Simulation summary

r2SCAN-D4//ωB97X-D3(BJ) run on gas-phase reaction between RuF5 and SiF2 yielding the insertion product Ru(SiF3)F4 (remark: the same calculation in ωB97M-V missed its lab check on transition metals' reaction enthalpies; a species has a lower, rearranged form) finished: enthalpy of reaction at 298 K = -405.6 kJ/mol
ωB97M-V/C-PCM//B3LYP-D4 run on HBr-mediated Sn–O bond scission in aqueous Sn(CH3)(OH)2-OSn(OH)2CH3 (a molecular model of a tin-oxo photoresist), 3 further explicit waters, etchant at 1 mol/L, its parts already together, a path on which the metal first binds the new group (remark: this method missed its lab check; the change with temperature is unreliable; the metal has fewer neighbors than in many solids, so may react far more easily than its film; the metal may hold too few waters; ωB97M-V's barriers on metals are below measured ones; forms with a further bridge, which can be much lower, were left out) finished: log10 of the pseudo-first-order Eyring rate constant per bond in s⁻¹ at 80 °C and 1 mol/L preassociated etchant = 8.6
TASK run on Hf_Zn near the a-HfO2/a-InGaZn4O7 interface, 2.1 Å into the amorphous InGaZn4O7 from interface 1, at a site bonded to 4 O (remark: one site in one model; shallow levels aren't counted) finished: most stable charge state over the full E_F range of the a-InGaZn4O7 bandgap = 2 e
harmonic transition-state theory on optB88-vdW//rev-vdW-DF2 run on reaction Al(CH3)3* + ZrBr4* → Al(CH3)3Br* + ZrBr3* on Al-terminated D023-ZrAl3(110) (remark: the same calculation in rev-vdW-DF2 missed its lab check on barriers; close to its periodic image, so may depend on the cell's size) finished: log10 of the forward rate constant in s⁻¹ at 200 °C, per site at unit coverages = -2.8, log10 of the forward rate constant in s⁻¹ at 300 °C, per site at unit coverages = 0.0, log10 of the forward rate constant in s⁻¹ at 400 °C, per site at unit coverages = 2.0, log10(k_rev/s⁻¹) at 300 °C, per site at unit coverages = 5.1
HSE06 ΔSCF run on film of Hf0.5Zr0.5O2 on SiO2-covered Si(001), O atom (bonded to 1 Si at 1.61 Å and 1 Zr at 1.97 Å with an angle of 125°; 5.1 Å from the defect's centre; 2.2 Å into the amorphous SiO2 from the SiO2/Hf0.5Zr0.5O2 interface nearest the channel's lower face) at interstitial H (charge -1; 1.8 Å into the amorphous SiO2 from the SiO2/Hf0.5Zr0.5O2 interface nearest the channel's lower face) in a stack (remark: atoms' shifts narrowly missed their lab check; one small model of the interface) finished: O 1s chemical shift relative to the same atom in the absence of the defect = -0.36 eV
DFT (r2SCAN) run on Rh2Si (Pnma), Co2Si-type structure, axes b < a < c, in shear on (010) along [001], other stresses relaxed finished: energy increase ΔE relative to the unsheared crystal at 1.4% shear strain = 0.8 meV per atom, energy increase ΔE relative to the unsheared crystal at 3.5% shear strain = 4.8 meV per atom, energy increase ΔE relative to the unsheared crystal at 7% shear strain = 18.8 meV per atom, energy increase ΔE relative to the unsheared crystal at 10.5% shear strain = 40.5 meV per atom, energy increase ΔE relative to the unsheared crystal at 12.2% shear strain = 53.5 meV per atom, energy increase ΔE relative to the unsheared crystal at 14% shear strain = 67.2 meV per atom
PBE0-D3(BJ)/SMD//B3LYP-D4 run on the aqueous cleavage of the Si-O bond of Si(OH)3-OSi(CH3)3 (a cluster model of a silylated oxide or low-k film) by H3PO4, 3 further explicit waters, etchant at 1 mol/L, associative path (remark: this method missed its lab check; the change with temperature is unreliable) finished: log10 of the per-bond transition state theory rate in s⁻¹ at 80 °C in 1 M etchant = 0.2, log10 of the per-bond transition state theory rate in s⁻¹ at 160 °C in 1 M etchant = 0.4
DFT (r2SCAN) run on amorphous oxide of Ga and Zn in the atomic ratio 5:1, O atom (bonded to 3 Ga at 1.84 to 1.94 Å), defect-free, quenched sample 6 (remark: such values missed their lab check; a learned potential made the glass) finished: ¹⁷O quadrupolar coupling constant C_Q = 5.91 MHz, electric-field-gradient (EFG) asymmetry η = 0.65
r2SCAN+rVV10 run on β-Si3N4(0001) with NH2 and NH coverages of 6.0 and 6.0 nm⁻², band of the C-C stretch of CH3 bonded to C (mixed with the rock of CH3 bonded to C; skeletal bend at C bonded to three C and N; the highest in wavenumber of 3 such; 4 modes per cell) at the reacting site after the step N-H* + Mo(NtBu)2(NMe2)2 → N-Mo(NtBu)2(NMe2)* + HNMe2, 1.5 nm² cell (remark: not checked against measurements; the product may have lower forms) finished: out-of-plane IR intensity per cell = 10 km/mol
r2SCAN molecular dynamics run on N/Cu(111) at a coverage of 13.7 atoms/nm², recoil ejection of N from the surface, kick along the outward normal to the N atom, which has 4 N-Cu bonds to the surface and is outermost, 0.66 nm² cell at 0 K (remark: not checked against measurements; may be off, as the trajectory didn't conserve energy well) finished: outward E_kin of N after escape (estimate for 6.271 eV recoil) = 0.07 eV
ωB97X-D3(BJ) run on gaseous Ge(dmae)2⁺, doublet, cation of: bis(2-dimethylaminoethoxo)germanium finished: Hirshfeld partial charge on germanium = 0.45 e, Hirshfeld charge on each 2-dimethylaminoethoxo ligand = 0.27 e, Hirshfeld spin population on the Ge atom = 0.56, Hirshfeld spin population on each 2-dimethylaminoethoxo ligand = 0.22
r2SCAN molecular dynamics run on Si0.5Ge0.5(100)-(2×1), with one H on each dimer atom, then modified (H replaced by Cl: 6.5 per nm²), recoil ejection of GeCl from the surface, kick along the outward normal to the group GeCl as a whole, which has 3 Ge-Si bonds to the surface and whose Ge lies 2.09 Å below the highest atom, 1.22 nm² cell at 0 K, one trajectory after a recoil of 7.902 eV finished: Δz(GeCl, t = 14.89 fs) = 0.55 angstrom, Δz(GeCl, t = 30.22 fs) = 1.05 angstrom, Δz(GeCl, t = 47.61 fs) = 1.52 angstrom, Δz(GeCl, t = 72.01 fs) = 2.06 angstrom, Δz(GeCl, t = 95.86 fs) = 2.51 angstrom, Δz(GeCl, t = 127.66 fs) = 3.03 angstrom
DFT (r2SCAN) run on Al3Hf (I4/mmm, No. 139), isolated 1.16 nm thick (101) slab, D022 structure, 13 atomic layers, both faces Al-terminated and cut 0.90 Å above the next Al layer (remark: not checked against measurements; partly reconstructed from the ideal cut) finished: formation energy per atom relative to the bulk compound at 0 K (chemical potential of excess atoms taken from aluminum metal) = 0.276 eV/atom, 0 K surface excess energy per nominal area with a metallic Al reservoir for off-stoichiometric atoms = 1.52 J/m^2
r2SCAN+rVV10 run on a 3-atom Pd cluster on a free monolayer of MoS2, with one top S in 16 missing, unreacted with the surface (remark: this method missed its lab check; only one of the forms has an atom in the vacancy; the flat form isn't level) finished: flat-lying to heaped or upright conversion energy = 3.22 eV
DFT (PBEsol) run on Ru(0001) surface with a (2×2) overlayer of O in hcp hollows at 0.25 ML coverage, band of the antisymmetric C-H stretch of CH3 bonded to C (2 modes per cell) at the reacting site after the step Pt(MeCp)Me3 → Pt(MeCp)Me2* + Me*, 1.0 nm² cell (remark: such values missed their lab check in r2SCAN+rVV10; the product may have lower forms) finished: intensity-weighted band centre (harmonic) = 3037 cm^-1
DFT (r2SCAN) run on 4H-SiC, beryllium incorporated on the silicon sublattice next to titanium incorporated on the silicon sublattice, on the hexagonal site of Si and the quasi-cubic site of Si, net spin 1 μB at charge -1 and 0 μB at charge -2 finished: ΔQ (-1/-2) = 0.97 amu^½ Å, maximum atomic displacement between charge states -1 and -2 = 0.20 angstrom